When the (11-20) surface of TiPd$_{4}$Al$_{3}$ [R-3m, no. 166] (t$_{film}$ = 8.7 Å) is calculated with r²SCAN, the density of states within about 0.2 eV of the Fermi level is 0.545 states/eV per atom. We ran HSE06 on neutral V$_{\mathrm{Ru}}$ (next to 8 Al, 2 Co and 4 Ru) in NbRu$_{3}$Co$_{2}$Al$_{4}$ [P4mm, no. 99] (40 atoms per supercell) and found that its density of states within about 0.4 eV of the Fermi level is 0.306 states/eV per atom. When the (11-20) surface of Sc$_{4}$GaC$_{2}$Bi [P-6m2, no. 187] (t$_{film}$ = 8.4 Å) is calculated with r2SCAN+D3(BJ), the density of states within about 0.2 eV of the Fermi level is 0.329 states/eV per atom. We ran PET-OMat-S (machine-learned potential) on neutral V$_{\mathrm{Al}}$ (next to 4 As) in Al$_{6}$As$_{5}$Sb [C222, no. 21] (24-site supercell, all Δμ = 0 relative to the elemental phases) and found that its defect formation energy is 3.81 eV. We ran HSE06 on the (101) surface of Mn5Fe2Ni3 [P4/mmm] (11.2 Å film) (remark: doubtful: it includes the strain energy of another functional's geometry) and found that its surface energy is 1.50 J/m². We ran LDA on neutral O$_{\mathrm{i}}$ in Sc$_{2}$Co$_{3}$Pt [R-3m, no. 166] (24 atoms per supercell) and found that its density of states within about 0.4 eV of the Fermi level is 1.056 states/eV per atom, its spin polarisation near the Fermi level is -23.82 %, its net spin moment of the cell is 7.065 μB and its largest spin moment on one atom is 0.697 μB. When CdZn$_{5}$Te$_{6}$ [P3m1, no. 156] is calculated with HSE06, the computed widest gap near the Fermi level is 1.867 eV and the computed gap between filled and empty levels is 1.867 eV. We ran PBEsol+DMFT on Mo$_{\mathrm{Cr}}$ in HfCrAl$_{6}$ [P4/mmm, no. 123] (1 out of 4) and found that its largest lasting moment of a d shell in the paramagnet is 2.290 μB and its largest instantaneous moment of a d shell is 2.848 μB. When neutral H$_{\mathrm{i}}$ in LuCr$_{4}$Al$_{8}$ [I4/mmm, no. 139] (26 atoms per supercell) is calculated with mBEEF (remark: doubtful), the net spin moment of the cell is 8.087 μB. When the (10-10) surface of Sc2Ir3Zn [P-3m1] (11.5 Å film) is calculated with r²SCAN, the work function is 3.82 eV. When B$_{4}$P$_{3}$As [P3m1, no. 156] is calculated with optPBE-vdW (remark: doubtful: it includes the strain energy of another functional's geometry), the energy of formation is -0.29 eV per atom. When Mn substituting for Mg in MgAl2O4 [I41/amd] (1 in 4) is calculated with PBEsol+DMFT, the largest lasting moment of a d shell in the paramagnet is 4.823 μB and the largest instantaneous moment of a d shell is 4.841 μB. When the (100) surface of BaCuCoF$_{6}$ [C2, no. 5] (t$_{film}$ = 8.4 Å) is calculated with HISS, the computed band gap is 2.73 eV. When neutral Fe$_{\mathrm{Ir}}$ in Hf$_{2}$FeIr [P4/mmm, no. 123] (32 atoms per supercell) is calculated with r²SCAN, the mean outward shift of the defect site's first shell of neighbours is -0.038 Å and the largest shift of a host atom is 0.038 Å. When TaAlCo$_{4}$ [F-43m, no. 216] is calculated with HSE06, the density of states within about 0.4 eV of the Fermi level is 0.569 states/eV per atom. We ran GGA-PBEsol on neutral V$_{\mathrm{O}}$ (site 1 of 4) in NaNpCO$_{5}$ [Pmn2$_{1}$, no. 31] (32-site supercell, all Δμ = 0 relative to the elemental phases) and found that its defect formation energy is 4.40 eV. We ran PBEsol+D3 on the (010) surface of Na$_{4}$TlI$_{5}$ [Immm, no. 71] (t$_{film}$ = 6.6 Å) and found that its electron affinity is 2.09 eV. When TaMoS$_{4}$ [Amm2, no. 38] is calculated with LDA, the computed band gap is 0.00 eV. We ran rev-vdW-DF2 on Ca$_{\mathrm{V}}$ in D022 VAl$_{3}$ (1 out of 9) and found that its density of states within about 0.4 eV of the Fermi level is 0.343 states/eV per atom. When the (11-20) surface of In2TeSe [R-3m] (4.2 Å film) is calculated with HSE06, the work function is 4.92 eV. We ran PBEsol+D3 on a neutral Ga vacancy (site 6 of 6) in Ga6AlPAs6 [R3m] (42-atom cell, from the pure elements) (remark: doubtful: it includes the strain energy of another functional's geometry) and found that its defect formation energy is 3.27 eV. We ran vdW-DF-cx on K2B4BiPO12 [P-1] (remark: doubtful: it includes the strain energy of another functional's geometry) and found that its energy of mixing from KB2BiO6 and KB2PO6 in the R-3 structure is 22.27 meV/atom. When Ag$_{3}$I$_{2}$ClBr$_{6}$ [C2/m, no. 12] is calculated with PBEsol+D3 (remark: doubtful: the gap is so narrow that the bands may be inverted), the hole mass (harmonic mean over directions) is 1.083 m_e. When the (110) surface of Ti$_{2}$CrRh [P4/mmm, no. 123] (t$_{film}$ = 6.4 Å) is calculated with r2SCAN+rVV10, the net moment is 0.55 μB per atom. We ran r²SCAN on Ru$_{3}$PtNi$_{3}$Ge$_{4}$ [P3m1, no. 156] and found that its density of states within about 0.4 eV of the Fermi level is 0.690 states/eV per atom. We ran GGA-PBEsol on Ti substituting for Mn in MnFeCo2Ni4 [C2/m] (1 in 4) and found that its lattice constant a is 8.568 Å, its lattice constant b is 4.940 Å, its lattice constant c is 4.967 Å, its mean distance from the doped site to its 12 nearest neighbours is 2.491 Å and its change in volume per atom is 0.764 %. When Rh8In [I4/mmm] is calculated with PET-OMat-S (machine-learned potential), the energy of formation is -0.03 eV per atom. When Au substituting for Hg in Ag2HgI4 [P-42m] (1 in 4) is calculated with r2SCAN+SOC (remark: doubtful: it includes the strain energy of another functional's geometry), the substitution energy is 1.38 eV. When Sc$_{6}$ZrS$_{8}$ [Fm-3m, no. 225] is calculated with GGA-PBEsol, the density of states within about 0.4 eV of the Fermi level is 0.506 states/eV per atom. When neutral V$_{\mathrm{Ta}}$ (6-fold site) in Ta$_{2}$WN$_{3}$ [P3, no. 143] (36-site supercell, all Δμ = 0 relative to the elemental phases) is calculated with HSE06 (remark: doubtful: it includes the strain energy of another functional's geometry), the defect formation energy is -0.06 eV. We ran HSE06 on VW [Cmmm] and found that its density of states within about 0.2 eV of the Fermi level is 0.748 states/eV per atom and its mean Fermi velocity is 5.882 10⁵ m/s. When the (11-20) surface of Fe$_{2}$Co$_{3}$Pd$_{3}$ [P3m1, no. 156] (t$_{film}$ = 6.6 Å) is calculated with EAM (force field), the surface energy is 1.84 J/m².